Relaxed structures from a DFT study of Ga on As's site near the interface of Al2O3 on As-terminated GaAs(001)

They can include metastable forms and reference structures, such as a clean host or a free molecule. Learned potentials proposed many of the starting structures, and made any amorphous part.

A periodic cell (Al56As55Ga49H4O78, charge +2), relaxed in HSE06:
242
Lattice="11.3358 0 0 0 11.3358 0 -0.0883 -0.3394 31.3893" pbc="T T T"
As 9.613 3.458 0.049
As 1.046 6.583 0.215
As 7.444 7.264 0.302
As 3.826 3.789 0.413
As 10.279 10.255 0.404
H 0.016 5.509 0.515
As 4.829 10.207 0.64
As 6.541 0.613 0.859
Ga 2.152 2.079 1.08
Ga 8.561 5.327 1.444
Ga 11.165 8.268 1.568
Ga 2.64 5.514 1.765
Ga 5.51 2.656 1.879
Ga 10.943 2.751 1.888
Ga 5.857 8.22 1.87
Ga 8.579 10.931 1.965
Ga 2.918 11.068 2.004
As 7.094 4.057 3.072
As 9.853 6.782 3.071
As 4.209 6.863 3.103
As 1.343 9.602 3.104
As 1.335 3.974 3.214
As 9.839 1.172 3.336
As 4.202 1.237 3.411
As 7.128 9.6 3.404
Ga 5.626 5.416 4.546
Ga 11.207 5.455 4.631
Ga 2.806 8.242 4.588
Ga -0.003 11.043 4.636
Ga 8.393 2.634 4.658
Ga 8.536 8.108 4.696
Ga 2.717 2.616 4.78
Ga 5.685 11.04 4.765
As 4.226 4.04 6.044
As 1.392 6.807 6.004
As 9.924 9.611 6.045
As 1.346 1.116 6.103
As 7.053 1.187 6.103
As 9.85 4.004 6.06
As 7.024 6.765 6.056
As 4.181 9.637 6.061
Ga 5.603 2.591 7.496
Ga 11.258 2.554 7.494
Ga 2.794 5.416 7.491
Ga 8.434 5.381 7.516
Ga -0.013 8.205 7.476
Ga 5.623 8.216 7.477
Ga 8.494 11.043 7.476
Ga 2.789 11.05 7.525
As 9.875 1.125 8.914
As 4.216 1.15 8.897
As 1.371 3.964 8.878
As 7.032 3.961 8.919
As 4.21 6.821 8.906
As 9.885 6.804 8.877
As 1.381 9.603 8.906
As 7.054 9.632 8.875
Ga 8.445 2.534 10.34
Ga 2.79 2.55 10.326
Ga 5.631 5.403 10.327
Ga 11.277 5.367 10.308
Ga 8.466 8.204 10.311
Ga 11.288 11.006 10.322
Ga 5.655 11.072 10.311
Ga 2.792 8.211 10.354
As 1.382 1.085 11.697
As 4.218 3.987 11.72
As 9.829 3.992 11.731
As 1.372 6.749 11.732
As 7.076 6.782 11.746
As 9.854 9.605 11.746
As 4.228 9.661 11.708
As 7.072 1.109 11.771
Ga 11.238 2.49 13.035
Ga 5.671 2.604 13.127
Ga 11.243 8.124 13.127
Ga 5.671 8.26 13.091
Ga 2.789 5.35 13.187
Ga 8.477 11.014 13.235
Ga 2.823 11.055 13.166
Ga 8.432 5.365 13.267
As 4.248 1.228 14.516
As 1.352 3.8 14.455
As 4.287 6.844 14.505
As 1.371 9.528 14.466
As 9.944 1.119 14.559
As 7.026 9.57 14.633
As 7.027 3.913 14.706
As 9.896 6.76 14.682
Ga 11.215 5.065 15.919
Ga 2.814 8.196 15.913
Ga 0.097 10.993 15.919
Ga 5.649 11.155 15.922
Ga 2.784 2.53 16.025
Ga 5.477 5.338 16.031
Ga 8.532 2.45 16.106
Ga 8.529 8.249 16.136
As 1.911 6.097 17.006
As 3.68 10.216 17.149
As 9.544 10.191 17.152
As 1.848 0.613 17.419
As 10.145 3.591 17.514
As 3.681 4.395 17.451
As 7.057 6.688 17.503
As 7.037 1.029 17.569
H 5.94 2.111 17.769
H 1.448 6.377 18.417
Al 8.708 5.204 18.578
Al 10.063 9.822 19.4
Al 4.248 10.231 19.485
O 9.756 6.094 19.681
Al 6.411 7.374 19.723
O 10.927 8.315 19.953
O 5.072 8.707 20.03
O 5.31 0.257 20.079
O 8.194 4.325 20.146
O 8.437 10.119 20.118
Al 7.285 0.113 20.232
O 2.731 1.983 20.245
O 2.589 10.286 20.178
Al 1.481 0.56 20.345
O 2.243 7.473 20.259
O 5.486 3.215 20.409
Al 1.208 9.06 20.404
O 0.073 10.635 20.414
O 8.278 1.577 20.549
Al 4.444 1.764 20.54
O 5.145 6.237 20.467
O 0.264 1.951 20.586
O 0.373 4.628 20.644
Al 3.951 7.522 20.71
Al 7.261 3.04 20.782
O 2.848 4.674 20.827
Al 1.56 5.905 20.824
O 7.78 7.733 20.766
Al 1.541 3.252 20.921
Al 9.897 4.735 20.9
Al 9.62 7.401 20.9
Al 4.602 4.666 21.106
Al 9.997 1.635 21.265
Al 7.924 9.238 21.805
O 9.703 3.241 22.052
O 9.643 8.889 22.147
O 7.215 10.894 22.088
O 1.757 0.588 22.238
O 9.763 6.033 22.156
O 1.091 9.053 22.188
O 4.383 1.652 22.315
Al 10.967 10.116 22.382
O 10.174 0.393 22.507
O 3.786 7.705 22.453
O 7.016 2.865 22.562
O 1.357 6.381 22.553
O 4.854 4.47 22.827
O 1.478 3.408 22.879
Al 3.379 0.343 22.965
O 4.147 10.207 23.016
Al 2.103 7.942 23.051
O 6.744 8.488 23.114
Al 5.015 8.792 23.194
Al 5.444 2.575 23.373
Al 8.57 3.015 23.386
Al 1.294 1.755 23.516
Al 7.508 0.177 23.722
Al 1.327 5.021 23.681
Al 9.562 5.882 23.866
O 8.614 1.507 24.219
O 11.251 10.335 24.222
O 5.983 0.847 24.32
O 8.516 4.463 24.347
O 8.775 7.334 24.447
Al 10.034 0.379 24.502
O 2.686 1.063 24.451
O 8.674 10.373 24.54
O -0.063 1.78 24.597
Al 4.625 4.993 24.551
O 11.113 5.312 24.638
O 2.783 5.545 24.587
Al 6.829 7.588 24.736
O 2.11 8.596 24.727
O 4.995 3.26 24.903
O 5.043 8.186 24.869
O 6.299 5.872 24.99
Al 9.128 8.851 25.323
Al 0.782 9.562 25.487
Al 3.65 8.814 25.719
Al 7.519 4.84 25.801
Al 5.538 0.242 25.909
O 4.107 10.508 25.96
Al 2.828 0.598 26.131
O 7.586 8.439 26.233
O 10.729 8.719 26.305
Al -0.062 1.947 26.366
Al 10.815 5.049 26.447
Al 2.728 5.891 26.37
O 10.28 0.481 26.513
O 4.152 4.918 26.486
O 9 5.556 26.603
Al 4.79 3.299 26.657
O 1.742 10.509 26.669
O 6.902 -0.082 26.841
O 4.434 1.455 26.758
O 1.677 1.909 26.759
O 6.583 3.772 26.923
O 3.217 7.551 26.888
O 10.596 3.415 26.998
O 1.125 5.519 26.957
Al 7.658 8.281 27.954
Al 11.019 8.566 28.14
Al 10.272 0.245 28.287
O 3.712 3.022 28.437
Al 8.827 5.577 28.378
Al 6.911 0.068 28.542
Al 1.694 2.298 28.513
O 7.38 6.614 28.469
Al 1.879 10.526 28.507
O 1.046 7.567 28.616
O 9.32 8.482 28.627
Al 4.429 1.312 28.655
O 11.186 1.691 28.742
Al 6.817 3.499 28.688
O 10.538 5.453 28.688
Al 3.001 7.594 28.68
O 0.117 10.233 28.665
O 5.132 -0.286 28.939
O 2.616 0.77 28.912
O 6.216 1.864 28.887
O 8.479 3.943 28.885
Al 1.024 5.678 28.89
O 8.703 -0.104 29.037
Al 10.545 3.478 29.039
O 2.892 5.805 29.016
O 3.038 9.348 29.075
O 1.067 3.82 29.155
O 6.977 9.405 29.172
O 4.82 7.659 29.287
O 5.627 4.738 29.371
Al 3.868 4.405 29.537
Al 4.84 9.451 29.616
Al 6.081 6.447 29.734
Al 8.673 9.612 29.979
H 6.733 0.588 30.8

A periodic cell (Al56As55Ga49H4O78, charge +1, net moment 1 μB), relaxed in HSE06:
242
Lattice="11.3358 0 0 0 11.3358 0 -0.0883 -0.3394 31.3893" pbc="T T T"
As 9.56 3.487 0.039
As 1.054 6.558 0.219
As 7.477 7.291 0.278
As 3.754 3.657 0.38
As 10.307 10.237 0.39
H 0.008 5.5 0.518
As 4.869 10.181 0.652
As 6.573 0.597 0.856
Ga 1.995 1.927 0.873
Ga 8.569 5.343 1.417
Ga 11.205 8.269 1.586
Ga 11.069 2.708 1.728
Ga 2.644 5.439 1.756
Ga 5.491 2.629 1.872
Ga 5.891 8.226 1.864
Ga 2.919 11.138 1.894
Ga 8.617 10.933 1.966
As 7.101 4.048 3.035
As 4.231 6.837 3.061
As 9.871 6.78 3.067
As 1.402 9.62 3.071
As 1.321 3.977 3.231
As 9.903 1.205 3.266
As 4.219 1.207 3.409
As 7.157 9.605 3.405
Ga 5.647 5.407 4.518
Ga 2.829 8.238 4.545
Ga 8.44 2.629 4.603
Ga 11.253 5.451 4.61
Ga 0.022 11.05 4.582
Ga 2.737 2.617 4.738
Ga 8.561 8.112 4.684
Ga 5.7 11.063 4.744
As 4.245 4.033 6.026
As 9.869 4.008 6.038
As 1.416 6.822 5.993
As 7.043 6.761 6.038
As 4.21 9.629 6.037
As 9.956 9.622 6.025
As 1.368 1.116 6.077
As 7.098 1.193 6.079
Ga 5.636 2.59 7.465
Ga 11.277 2.553 7.462
Ga 2.814 5.418 7.462
Ga 8.455 5.376 7.491
Ga 0.016 8.217 7.454
Ga 5.642 8.214 7.452
Ga 2.811 11.046 7.49
Ga 8.522 11.049 7.452
As 4.24 1.149 8.871
As 9.899 1.128 8.903
As 1.39 3.965 8.857
As 7.051 3.962 8.908
As 4.23 6.819 8.892
As 9.906 6.808 8.856
As 1.404 9.611 8.896
As 7.076 9.634 8.855
Ga 2.81 2.55 10.297
Ga 8.464 2.535 10.323
Ga 5.648 5.402 10.311
Ga 11.295 5.369 10.285
Ga 2.811 8.211 10.335
Ga 8.486 8.205 10.288
Ga -0.027 11.01 10.307
Ga 5.674 11.072 10.287
As 1.402 1.09 11.686
As 4.233 3.986 11.709
As 9.848 3.993 11.721
As 1.387 6.75 11.721
As 7.094 6.785 11.735
As 9.87 9.606 11.736
As 4.246 9.663 11.696
As 7.087 1.11 11.76
Ga 11.254 2.491 13.025
Ga 5.685 2.603 13.116
Ga 11.257 8.125 13.116
Ga 5.688 8.261 13.079
Ga 2.802 5.349 13.173
Ga 8.492 11.014 13.223
Ga 2.839 11.056 13.152
Ga 8.448 5.367 13.253
As 4.261 1.228 14.512
As 1.361 3.804 14.453
As 4.301 6.846 14.497
As 1.383 9.532 14.46
As 9.956 1.121 14.556
As 7.038 9.573 14.629
As 7.04 3.915 14.7
As 9.907 6.764 14.679
Ga 11.224 5.069 15.918
Ga 2.827 8.198 15.904
Ga 0.108 10.995 15.917
Ga 5.659 11.155 15.922
Ga 2.794 2.53 16.018
Ga 5.489 5.34 16.025
Ga 8.542 2.452 16.103
Ga 8.537 8.252 16.134
As 1.925 6.098 17.004
As 3.687 10.217 17.153
As 9.558 10.189 17.159
As 1.856 0.618 17.421
As 3.693 4.395 17.449
As 10.147 3.6 17.518
As 7.06 6.692 17.512
As 7.044 1.029 17.573
H 5.947 2.11 17.772
H 1.472 6.383 18.416
Al 8.707 5.205 18.592
Al 10.055 9.821 19.412
Al 4.238 10.234 19.494
O 9.747 6.094 19.704
Al 6.402 7.374 19.733
O 10.916 8.314 19.971
O 5.06 8.707 20.04
O 5.301 0.262 20.09
O 8.428 10.12 20.127
Al 7.278 0.115 20.244
O 8.187 4.323 20.158
O 2.578 10.286 20.188
O 2.72 1.984 20.263
O 2.231 7.471 20.274
Al 1.471 0.56 20.363
O 5.476 3.218 20.424
Al 1.198 9.06 20.419
O 0.066 10.635 20.425
O 5.134 6.238 20.481
O 8.269 1.579 20.563
Al 4.434 1.766 20.558
O 0.253 1.952 20.602
O 0.361 4.628 20.663
Al 3.939 7.524 20.723
Al 7.25 3.042 20.799
O 2.838 4.674 20.844
Al 1.549 5.904 20.847
O 7.769 7.734 20.779
Al 1.53 3.252 20.944
Al 9.885 4.736 20.924
Al 9.609 7.401 20.923
Al 4.592 4.668 21.126
Al 9.986 1.635 21.283
Al 7.911 9.239 21.819
O 9.69 3.24 22.07
O 7.208 10.897 22.1
O 9.749 6.031 22.18
O 9.632 8.891 22.16
O 1.08 9.052 22.202
O 1.746 0.592 22.254
O 4.372 1.655 22.331
Al 10.956 10.116 22.403
O 10.164 0.392 22.52
O 3.771 7.707 22.465
O 7.003 2.863 22.578
O 1.34 6.38 22.572
O 4.845 4.473 22.845
O 1.462 3.412 22.9
Al 3.368 0.346 22.983
O 4.141 10.212 23.005
Al 2.089 7.94 23.071
O 6.729 8.492 23.122
Al 5 8.795 23.207
Al 5.433 2.572 23.398
Al 8.557 3.015 23.405
Al 1.281 1.756 23.539
Al 7.496 0.176 23.738
Al 1.306 5.025 23.712
Al 9.548 5.881 23.896
O 8.603 1.505 24.233
O 11.242 10.335 24.237
O 5.971 0.848 24.336
O 8.496 4.462 24.361
Al 10.022 0.378 24.53
O 2.674 1.063 24.466
O 8.76 7.342 24.453
O 8.663 10.371 24.549
O 11.258 1.779 24.616
Al 4.61 4.994 24.573
O 2.767 5.555 24.601
O 11.097 5.318 24.667
Al 6.816 7.589 24.747
O 2.099 8.602 24.741
O 4.967 3.257 24.921
O 5.027 8.189 24.879
O 6.287 5.875 24.996
Al 9.115 8.85 25.341
Al 0.771 9.565 25.508
Al 3.639 8.817 25.738
Al 7.499 4.841 25.82
Al 5.527 0.247 25.932
O 4.098 10.51 25.962
Al 2.818 0.604 26.151
O 7.568 8.448 26.237
O 10.716 8.718 26.317
Al 11.252 1.949 26.391
Al 2.721 5.896 26.392
O 10.263 0.473 26.52
O 4.152 4.935 26.486
Al 10.8 5.062 26.499
O 8.975 5.572 26.601
Al 4.763 3.305 26.684
O 1.735 10.513 26.683
O 4.418 1.452 26.771
O 1.661 1.915 26.768
O 6.894 -0.078 26.857
O 6.559 3.774 26.935
O 3.206 7.558 26.904
O 10.565 3.416 27.004
O 1.124 5.516 26.971
Al 7.635 8.29 27.96
Al 11.003 8.558 28.161
Al 10.252 0.233 28.3
O 3.716 3.041 28.422
Al 8.803 5.601 28.379
Al 1.662 2.3 28.524
O 7.345 6.621 28.454
Al 1.867 10.527 28.526
Al 6.897 0.066 28.564
O 10.525 5.478 28.645
O 1.039 7.569 28.628
O 9.3 8.471 28.631
Al 4.417 1.324 28.681
O 11.169 1.685 28.732
Al 6.798 3.507 28.706
Al 2.994 7.595 28.701
O 0.105 10.229 28.667
O 5.112 -0.281 28.945
O 2.597 0.781 28.922
O 6.205 1.868 28.897
O 8.458 3.966 28.869
Al 1.015 5.68 28.918
O 8.69 -0.12 29.049
O 2.887 5.8 29.022
Al 10.507 3.479 29.068
O 3.026 9.352 29.092
O 1.035 3.821 29.158
O 6.956 9.41 29.175
O 4.804 7.662 29.298
O 5.613 4.744 29.396
Al 3.857 4.398 29.571
Al 4.834 9.456 29.641
Al 6.069 6.455 29.749
Al 8.651 9.588 30.011
H 6.77 0.564 30.794

A periodic cell (Al56As55Ga49H4O78), relaxed in HSE06:
242
Lattice="11.3358 0 0 0 11.3358 0 -0.0883 -0.3394 31.3893" pbc="T T T"
As 9.472 3.517 0.022
As 1.057 6.537 0.223
As 7.513 7.328 0.248
As 3.719 3.566 0.357
As 10.338 10.224 0.376
H 0.002 5.491 0.529
As 4.906 10.157 0.667
Ga 1.909 1.807 0.769
As 6.604 0.581 0.855
Ga 8.565 5.366 1.382
Ga 11.123 2.677 1.53
Ga 11.243 8.273 1.602
Ga 2.653 5.381 1.745
Ga 2.936 11.185 1.787
Ga 5.492 2.616 1.86
Ga 5.923 8.232 1.852
Ga 8.656 10.934 1.965
As 7.114 4.048 3.01
As 4.254 6.818 3.027
As 1.46 9.634 3.043
As 9.888 6.777 3.058
As 9.96 1.236 3.199
As 1.297 3.953 3.203
As 4.239 1.179 3.392
As 7.189 9.607 3.403
Ga 5.664 5.398 4.492
Ga 2.849 8.234 4.508
Ga 0.048 11.06 4.526
Ga 8.486 2.623 4.552
Ga 11.297 5.444 4.579
Ga 2.751 2.616 4.682
Ga 8.589 8.114 4.672
Ga 5.724 11.081 4.723
As 1.391 1.116 6.048
As 4.258 4.024 6.001
As 9.892 4.012 6.015
As 1.44 6.828 5.978
As 7.061 6.759 6.022
As 4.237 9.625 6.013
As 9.989 9.635 6.003
As 7.139 1.199 6.055
Ga 5.662 2.588 7.431
Ga 11.297 2.551 7.429
Ga 2.834 5.417 7.432
Ga 0.043 8.225 7.428
Ga 5.661 8.215 7.428
Ga 8.549 11.054 7.427
Ga 8.476 5.372 7.464
Ga 2.832 11.045 7.455
As 4.262 1.148 8.848
As 1.408 3.965 8.839
As 9.927 6.811 8.836
As 7.098 9.636 8.837
As 9.922 1.131 8.89
As 7.068 3.963 8.892
As 4.249 6.818 8.877
As 1.426 9.617 8.883
Ga 2.829 2.549 10.272
Ga 8.482 2.536 10.303
Ga -0.023 5.37 10.262
Ga 5.664 5.401 10.292
Ga 2.83 8.211 10.315
Ga 8.505 8.206 10.266
Ga -0.007 11.013 10.29
Ga 5.692 11.072 10.265
As 1.42 1.094 11.676
As 7.103 1.111 11.749
As 4.248 3.986 11.698
As 9.864 3.995 11.709
As 1.401 6.753 11.709
As 7.111 6.787 11.722
As 9.886 9.609 11.725
As 4.264 9.664 11.685
Ga 11.268 2.492 13.015
Ga 5.699 2.603 13.104
Ga 11.27 8.126 13.104
Ga 5.705 8.261 13.067
Ga 2.855 11.056 13.138
Ga 2.814 5.35 13.159
Ga 8.463 5.368 13.239
Ga 8.505 11.016 13.211
As 1.372 3.808 14.45
As 4.274 1.228 14.507
As 4.314 6.848 14.49
As 1.395 9.537 14.454
As 9.967 1.123 14.553
As 7.049 9.576 14.626
As 7.052 3.918 14.693
As 9.917 6.767 14.675
Ga 11.232 5.073 15.915
Ga 2.839 8.2 15.895
Ga 0.119 10.997 15.915
Ga 5.668 11.157 15.922
Ga 2.806 2.532 16.011
Ga 5.498 5.34 16.021
Ga 8.549 2.455 16.1
Ga 8.545 8.254 16.133
As 1.935 6.103 17.001
As 3.695 10.218 17.158
As 9.573 10.186 17.166
As 1.867 0.622 17.421
As 3.701 4.398 17.445
As 10.148 3.609 17.52
As 7.062 6.695 17.522
As 7.05 1.033 17.577
H 5.952 2.115 17.772
H 1.489 6.395 18.414
Al 8.705 5.205 18.607
Al 10.048 9.82 19.425
Al 4.229 10.235 19.504
O 9.74 6.092 19.725
Al 6.392 7.372 19.743
O 10.905 8.312 19.988
O 5.049 8.705 20.048
O 5.294 0.263 20.101
O 8.419 10.119 20.136
O 8.18 4.319 20.171
O 2.569 10.285 20.198
Al 7.27 0.115 20.258
O 2.71 1.983 20.282
O 2.219 7.467 20.288
Al 1.463 0.56 20.387
O 5.467 3.218 20.44
Al 1.186 9.06 20.436
O 0.06 10.634 20.436
O 5.123 6.238 20.494
O 8.26 1.579 20.577
Al 4.426 1.766 20.577
O 0.243 1.951 20.618
O 0.352 4.626 20.683
Al 3.928 7.525 20.737
Al 7.241 3.041 20.817
O 7.759 7.734 20.791
O 2.829 4.671 20.861
Al 9.875 4.736 20.947
Al 1.539 5.901 20.87
Al 9.599 7.4 20.943
Al 1.52 3.251 20.969
Al 4.583 4.668 21.146
Al 9.977 1.634 21.302
Al 7.898 9.239 21.834
O 9.678 3.238 22.087
O 7.2 10.899 22.112
O 9.735 6.03 22.202
O 9.62 8.891 22.171
O 1.069 9.051 22.218
O 1.735 0.596 22.275
O 4.362 1.657 22.349
Al 10.944 10.114 22.426
O 10.155 0.389 22.532
O 3.757 7.708 22.478
O 6.991 2.859 22.594
O 1.328 6.379 22.591
O 1.448 3.413 22.923
O 4.837 4.476 22.862
Al 3.357 0.35 23.006
O 4.133 10.217 22.998
Al 2.077 7.938 23.092
O 6.712 8.494 23.129
Al 4.984 8.799 23.221
Al 5.424 2.567 23.423
Al 8.546 3.013 23.425
Al 1.268 1.757 23.568
Al 1.29 5.029 23.743
Al 7.485 0.174 23.756
Al 9.533 5.879 23.924
O 8.592 1.501 24.246
O 11.231 10.333 24.255
O 5.961 0.847 24.354
O 8.477 4.46 24.373
O 2.663 1.063 24.487
O 8.745 7.35 24.455
Al 10.011 0.376 24.56
O 11.244 1.775 24.64
Al 4.598 4.995 24.594
O 2.756 5.562 24.617
O 8.653 10.368 24.559
O 11.083 5.326 24.69
Al 6.804 7.591 24.758
O 2.089 8.608 24.756
O 4.94 3.253 24.937
O 5.014 8.193 24.889
O 6.276 5.878 25.002
Al 9.104 8.849 25.357
Al 0.759 9.566 25.531
Al 7.481 4.842 25.838
Al 3.629 8.821 25.759
Al 5.515 0.252 25.958
O 4.089 10.512 25.969
Al 2.806 0.612 26.178
O 7.551 8.458 26.239
O 10.704 8.714 26.33
Al 11.23 1.948 26.425
Al 2.716 5.899 26.418
O 10.243 0.462 26.529
O 4.153 4.947 26.49
Al 10.786 5.076 26.541
O 8.953 5.594 26.593
Al 4.743 3.308 26.709
O 1.727 10.516 26.699
O 4.403 1.452 26.79
O 1.644 1.923 26.783
O 6.884 -0.075 26.879
O 6.538 3.772 26.944
O 3.198 7.563 26.921
O 10.533 3.421 27.006
O 1.123 5.511 26.981
Al 7.611 8.303 27.964
Al 10.987 8.548 28.184
Al 10.229 0.217 28.316
O 3.715 3.056 28.42
Al 8.782 5.633 28.373
O 7.309 6.632 28.433
Al 1.628 2.302 28.546
Al 1.854 10.526 28.548
Al 6.882 0.065 28.592
O 10.511 5.515 28.604
O 1.034 7.571 28.639
O 9.277 8.46 28.633
Al 4.403 1.337 28.714
O 11.142 1.68 28.716
Al 6.786 3.515 28.722
Al 2.985 7.595 28.722
O 0.092 10.223 28.67
O 8.443 3.993 28.835
O 2.575 0.788 28.931
O 6.195 1.874 28.908
Al 1.003 5.68 28.941
O 5.091 -0.273 28.96
O 2.88 5.793 29.024
O 8.674 -0.139 29.067
Al 10.458 3.479 29.088
O 3.014 9.354 29.108
O 0.991 3.824 29.16
O 6.931 9.413 29.18
O 4.787 7.662 29.311
O 5.607 4.752 29.413
Al 3.852 4.393 29.603
Al 4.827 9.459 29.665
Al 6.062 6.465 29.758
Al 8.627 9.556 30.049
H 6.808 0.532 30.789

A periodic cell (Al56As55Ga49H4O78), relaxed in HSE06:
242
Lattice="11.3358 0 0 0 11.3358 0 -0.0883 -0.3394 31.3893" pbc="T T T"
As 3.578 3.523 0.214
As 0.957 6.505 0.197
As 9.34 3.376 0.303
As 7.532 7.342 0.356
H 11.234 5.46 0.49
As 10.182 10.088 0.522
As 4.898 10.122 0.63
Ga 0.69 0.511 0.796
As 6.526 0.599 0.906
Ga 8.431 5.338 1.502
Ga 2.588 5.271 1.641
Ga 2.827 11.027 1.639
Ga 11.225 8.137 1.725
Ga 11.054 2.514 1.765
Ga 5.299 2.664 1.762
Ga 5.828 8.175 1.873
Ga 8.491 10.936 2.101
As 6.952 3.98 3.046
As 4.12 6.758 3.012
As 9.78 6.716 3.133
As 1.36 9.569 3.133
As 4.046 1.129 3.242
As 1.213 3.908 3.176
As 9.788 1.159 3.399
As 7.043 9.544 3.464
Ga 5.52 5.351 4.505
Ga 2.63 2.535 4.64
Ga 8.287 2.584 4.646
Ga 11.203 5.352 4.595
Ga 2.748 8.136 4.562
Ga 11.257 10.969 4.636
Ga 8.463 8.061 4.726
Ga 5.522 11.056 4.668
As 4.127 3.945 5.997
As 9.78 3.951 6.043
As 1.326 6.738 6.012
As 6.94 6.688 6.047
As 4.123 9.573 6.027
As 1.3 1.063 6.073
As 6.943 1.122 6.079
As 9.861 9.552 6.073
Ga 11.196 2.494 7.45
Ga 5.561 8.168 7.442
Ga 8.407 11.002 7.446
Ga 5.525 2.539 7.462
Ga 2.731 5.337 7.455
Ga 8.375 5.32 7.491
Ga 11.278 8.146 7.468
Ga 2.732 10.989 7.481
As 4.155 1.091 8.884
As 9.812 1.072 8.893
As 1.308 3.901 8.867
As 6.966 3.904 8.904
As 9.828 6.747 8.871
As 4.153 6.758 8.88
As 1.331 9.556 8.9
As 6.992 9.577 8.867
Ga 2.735 2.497 10.303
Ga 8.393 2.488 10.314
Ga 11.227 5.316 10.289
Ga 5.58 5.358 10.302
Ga 2.749 8.158 10.327
Ga 8.419 8.159 10.292
Ga 5.604 11.026 10.291
Ga 11.234 10.962 10.297
As 1.332 1.037 11.691
As 4.172 3.94 11.708
As 9.781 3.942 11.723
As 1.329 6.703 11.722
As 7.029 6.737 11.738
As 4.185 9.609 11.7
As 9.811 9.559 11.74
As 7.029 1.063 11.763
Ga 11.199 2.451 13.025
Ga 5.635 2.567 13.112
Ga 11.211 8.086 13.117
Ga 5.638 8.222 13.084
Ga 2.754 5.311 13.171
Ga 2.786 11.011 13.15
Ga 8.444 10.977 13.224
Ga 8.395 5.327 13.251
As 4.217 1.187 14.507
As 1.318 3.764 14.451
As 4.255 6.806 14.507
As 1.342 9.491 14.471
As 9.913 1.082 14.56
As 6.999 9.534 14.633
As 6.994 3.877 14.702
As 9.864 6.722 14.676
Ga 11.191 5.035 15.916
Ga 2.793 8.167 15.918
Ga 0.078 10.966 15.923
Ga 5.627 11.125 15.918
Ga 2.759 2.496 16.013
Ga 5.453 5.305 16.033
Ga 8.506 2.423 16.102
Ga 8.511 8.219 16.135
As 1.887 6.067 17.015
As 3.668 10.191 17.164
As 9.538 10.153 17.167
As 1.836 0.591 17.426
As 3.654 4.361 17.449
As 10.12 3.566 17.515
As 7.047 6.66 17.513
As 7.021 1 17.569
H 5.925 2.082 17.77
H 1.424 6.338 18.429
Al 8.718 5.2 18.594
Al 10.095 9.824 19.416
Al 4.275 10.241 19.499
O 9.783 6.094 19.68
Al 6.438 7.374 19.735
O 10.966 8.315 19.962
O 5.104 8.714 20.034
O 5.335 0.266 20.104
O 8.468 10.131 20.13
O 8.215 4.34 20.167
O 2.622 10.298 20.199
Al 7.313 0.12 20.255
O 2.768 1.991 20.268
O 2.285 7.485 20.257
Al 1.525 0.564 20.391
O 5.517 3.223 20.423
Al 1.244 9.067 20.418
O 0.114 10.639 20.418
O 8.311 1.585 20.54
O 5.176 6.245 20.496
Al 4.478 1.772 20.583
O 0.309 1.955 20.618
O 0.412 4.643 20.647
Al 3.985 7.537 20.732
Al 7.293 3.044 20.795
O 2.889 4.684 20.835
Al 1.603 5.919 20.838
O 7.815 7.741 20.76
Al 1.58 3.27 20.942
Al 9.933 4.744 20.913
Al 9.652 7.401 20.906
Al 4.638 4.671 21.138
Al 10.032 1.629 21.274
Al 7.954 9.248 21.812
O 9.741 3.239 22.041
O 9.674 8.889 22.139
O 7.249 10.911 22.101
O 9.807 6.044 22.16
O 1.127 9.063 22.201
O 1.821 0.612 22.278
O 4.423 1.685 22.357
Al 10.992 10.102 22.409
O 10.19 0.369 22.496
O 3.823 7.738 22.469
O 7.056 2.862 22.566
O 1.418 6.408 22.555
O 1.524 3.459 22.899
O 4.886 4.46 22.855
Al 3.434 0.382 23.041
O 4.181 10.238 23.013
Al 2.145 7.969 23.086
O 6.772 8.511 23.095
Al 5.05 8.828 23.21
Al 5.502 2.596 23.42
Al 8.617 3.028 23.385
Al 1.362 1.802 23.528
Al 7.531 0.188 23.747
Al 1.383 5.078 23.72
Al 9.605 5.925 23.886
O 8.649 1.517 24.213
O 11.265 10.314 24.242
O 6.007 0.856 24.345
O 8.553 4.493 24.294
O 8.807 7.393 24.413
Al 10.067 0.38 24.495
O 2.73 1.136 24.508
O -0.04 1.774 24.521
Al 4.707 5.021 24.583
O 11.184 5.457 24.648
O 2.853 5.586 24.598
O 8.705 10.389 24.552
Al 6.883 7.631 24.736
O 2.157 8.636 24.753
O 6.36 5.918 24.946
O 5.099 8.251 24.883
O 5.171 3.308 24.966
Al 9.186 8.867 25.34
Al 0.813 9.58 25.534
Al 3.704 8.869 25.749
Al 7.563 4.861 25.763
Al 5.55 0.301 25.961
O 4.131 10.564 25.99
Al 2.832 0.694 26.221
O 7.627 8.49 26.226
Al 11.248 2.067 26.262
O 10.773 8.693 26.319
Al 2.841 5.93 26.396
O 10.325 0.549 26.496
O 4.289 5.001 26.453
Al 10.895 5.195 26.482
O 8.987 5.623 26.502
Al 4.904 3.379 26.748
O 1.758 10.575 26.674
O 4.459 1.521 26.789
O 1.611 1.997 26.805
O 10.592 3.532 26.777
O 6.924 -0.024 26.884
O 3.319 7.588 26.9
O 6.711 3.86 26.989
O 1.269 5.506 26.98
Al 7.669 8.404 27.956
Al 10.31 0.209 28.248
Al 11.027 8.357 28.182
Al 8.925 5.752 28.257
O 10.611 6.233 28.281
O 3.937 3.188 28.402
O 7.459 6.73 28.468
Al 1.903 10.538 28.518
Al 6.937 0.236 28.582
Al 1.474 2.339 28.575
O 9.313 8.666 28.624
Al 4.434 1.458 28.73
Al 3.121 7.644 28.705
O 1.254 7.667 28.666
O 0.139 10.197 28.656
Al 6.99 3.618 28.757
O 2.577 0.872 28.851
O 11.087 1.689 28.883
O 6.358 1.986 28.91
O 8.718 4.124 28.916
Al 1.076 5.778 28.879
O 5.17 -0.122 29.02
O 3.166 9.438 29.022
O 8.737 -0.005 29.052
O 2.973 5.826 29.058
O 0.762 3.92 29.173
O 6.973 9.503 29.19
O 4.915 7.724 29.287
O 5.803 4.837 29.44
Al 10.377 3.286 29.551
Al 4.035 4.476 29.64
Al 4.94 9.549 29.615
Al 6.201 6.554 29.773
Al 8.682 9.738 29.964
H 6.887 0.431 30.858
